| crystal | symmetry | case | method | remark | result |
|---|---|---|---|---|---|
| HfSb2 | I4/mcm | Zr substituting for Hf, 1 in 8 | r²SCAN+SOC | - | mean density of states in a window of roughly ±0.4 eV centred on EF 0.285 states/eV per atom |
| Ba2CuGe3 | Fmmm | neutral barium vacancy (next to 2 Cu and 10 Ge), 24-atom simulation cell | HSE | - | mean density of states in a window of roughly ±0.4 eV centred on EF 0.331 states/eV per atom |
| Co12NbTaW2 | P3m1 | neutral cobalt vacancy (next to 8 Co, 2 Nb, 1 Ta and 1 W), 48-atom simulation cell | r²SCAN | doubtful: the cells may be in different spin or electronic states, so their differences needn't come from the stated change | mean density of states in a window of roughly ±0.4 eV centred on EF 0.622 states/eV per atom; net spin magnetization integrated over the cell 16.05 Bohr magnetons |
| CoRu3Si4Y2 | P-4m2 | substitutional iridium on the cobalt site, 1-in-4 replacement | AM05 | - | mean density of states in a window of roughly ±0.4 eV centred on EF 0.489 states/eV per atom |
| anti-NiAs-type NNb | - | - | r²SCAN | - | mean density of states in a window of roughly ±0.4 eV centred on EF 0.188 states/eV per atom |
| Ag4AlIn3Sr2 | P-4m2 | neutral indium vacancy (4-fold site), 30-atom simulation cell | HSE | - | mean density of states in a window of roughly ±0.4 eV centred on EF 0.437 states/eV per atom |
| Ir2PtZr | P4/mmm | - | HSEsol | - | mean density of states in a window of roughly ±0.4 eV centred on EF 0.352 states/eV per atom |
| Al5Co4Ni3Ta2Ti2 | Cm | - | r²SCAN | - | mean density of states in a window of roughly ±0.4 eV centred on EF 0.709 states/eV per atom |
| CuCoNiS4 | Imma | neutral Ni-on-S antisite (next to 1 Co, 1 Cu and 2 Ni), 28-atom cell | LDA | - | mean density of states in a window of roughly ±0.4 eV centred on EF 0.505 states/eV per atom |
| HgLaPd | P31m | substitutional zinc on the palladium site (next to 6 Hg and 3 La), 1-in-9 replacement | HSEsol | - | mean density of states in a window of roughly ±0.4 eV centred on EF 0.539 states/eV per atom |
| PtGe2 | Pnnm | (110) surface, 12.7 Å film | HSEsol | - | mean density of states in a window of roughly ±0.4 eV centred on EF 0.264 states/eV per atom |
| ScPd6Sb | P4/mmm | Ge substituting for Sb, 1 in 4 | r²SCAN+SOC | - | mean density of states in a window of roughly ±0.4 eV centred on EF 0.402 states/eV per atom |
| Au8Ti | I4/mmm | substitutional palladium on the gold site (next to 11 Au and 1 Ti), 1-in-24 replacement | HSE | - | mean density of states in a window of roughly ±0.4 eV centred on EF 0.509 states/eV per atom |
| CoHf3TaZr | Imm2 | - | GGA-PBEsol | - | mean density of states in a window of roughly ±0.4 eV centred on EF 1.076 states/eV per atom; maximum atom-resolved spin moment 0.222 Bohr magnetons; formation energy referenced to the P4/mmm phases of ZrHf4Co and ZrTa4Co 15.83 meV atom⁻¹ |
| Ge6Ir7Y4 | Im-3m | neutral iridium-on-yttrium antisite defect, 34-atom simulation cell | HSE | - | mean density of states in a window of roughly ±0.4 eV centred on EF 0.332 states/eV per atom |
| Ge2Sc3 | R-3 | - | BEEF-vdW | - | mean density of states in a window of roughly ±0.4 eV centred on EF 0.760 states/eV per atom |
| Co7InMn4Si4 | Amm2 | middle pair | r²SCAN | - | mean density of states in a window of roughly ±0.4 eV centred on EF 0.288 states/eV per atom; spin polarization near the Fermi level 31.44 %; net spin magnetization integrated over the cell 44.04 Bohr magnetons; maximum atom-resolved spin moment 3.437 Bohr magnetons |
| Ca4InSb | P4/mmm | - | r²SCAN+D4 | - | mean density of states in a window of roughly ±0.4 eV centred on EF 0.336 states/eV per atom |
| CoGaGe | P4/nmm | substitutional manganese on the cobalt site, 1-in-8 replacement | r²SCAN | - | mean density of states in a window of roughly ±0.4 eV centred on EF 0.347 states/eV per atom; spin polarization near the Fermi level 3.70 %; net spin magnetization integrated over the cell 8.016 Bohr magnetons; maximum atom-resolved spin moment 3.128 Bohr magnetons |
| Al3CuNi4 | P4/mmm | neutral copper vacancy, 32-atom simulation cell | r²SCAN | - | mean density of states in a window of roughly ±0.4 eV centred on EF 0.469 states/eV per atom |
| Bi2GaHf6 | P-62m | - | GGA-PBEsol | - | mean density of states in a window of roughly ±0.4 eV centred on EF 0.409 states/eV per atom; Hill-averaged shear modulus GH 54.88 GPa; modulus of elasticity (Hill average) 142.5 GPa; C11 197.3 GPa; C12 92.03 GPa; C13 84.60 GPa |
| Ba2Mg4Sn3Sb | P-4m2 | Si substituting for Sb, 1 in 4 | HSE | doubtful | mean density of states in a window of roughly ±0.4 eV centred on EF 0.214 states/eV per atom |
| AlIn2MgSr | I-4m2 | - | HSE | - | mean density of states in a window of roughly ±0.4 eV centred on EF 0.220 states/eV per atom |
| HfSe8Ta2Ti | - | substitutional phosphorus on the selenium site (site 1 of 8) in a sheet, 1-in-32 replacement | GGA-PBEsol | - | mean density of states in a window of roughly ±0.4 eV centred on EF 0.368 states/eV per atom |